Simulation summary

When GeSi5N8 [Pm] (-2.25% uniaxial strain along [001]) is calculated with DFT-PBE, the energy relative to the unstrained cell is 5.249 meV/atom and the uniaxial stress, positive in tension is -6.545 GPa. When AgScO2 [P3m1] is calculated with DFT-PBE (remark: without LO-TO splitting), the highest zone-center phonon is 714 cm⁻¹. When AsAl2BN4 [Pm] ((001) in-plane biaxial strain of +1.5%) is calculated with PBEsol0, the calculated band gap is 2.91 eV. We ran DFT-r2SCAN on Hg4SnSeTe4 [R3m] (remark: doubtful: it includes the strain energy of another functional's geometry) and found that its formation energy is -0.12 eV per atom. We ran DFT-PBE on TbCoIrGe2 [P4/nmm] and found that its volume is 17.3 Å³ per atom. When FeCoPdIr [Pmmm] is calculated with BLYP, the magnetic moment is 1.17 μB per atom. We ran DFT-PBE on HfVO4 [P2_1] (remark: doubtful: it includes the strain energy of another functional's geometry) and found that its formation energy is -2.72 eV per atom. We ran MACE-MPA-0 (machine-learned potential) on ScNbO4 (scandium niobate) [P2_1/c] and found that its volume is 11.3 Å³ per atom.